Formula, Symmetry, Theory, Remark, Alloy formation enthalpy from the P-3m1 parent compounds Fe2Co and Fe2Mn [meV per atom]
rhombohedral Fe6MnCo2, R-3, MS0, doubtful: it includes the strain energy of another functional's geometry, 8.837